When a 2D sheet of trigonal WSTe (P-3m1) (number of layers: 2) is calculated with PBE+D3(BJ), the conduction-band effective mass is 0.58 m_e.

We ran PBE on MgSnPb3Se3Te2 (Cm) (remark: doubtful) and found that its conduction-band effective mass is 0.21 m_e.